Q: What does PBEsol give for Hf substituting for Ca in Ca2In8Sn (space group Cmmm) (1 in 6)?
A: The density of states within about 0.4 eV of the Fermi level is 0.488 states/eV per atom.

Q: What does PBEsol give for the Ta_Zr defect (next to 6 N) in Hf3Zr2C2N3 (space group R3m, rhombohedral) (16.7% Ta doping)?
A: The density of states within about 0.4 eV of the Fermi level is 0.246 states/eV per atom.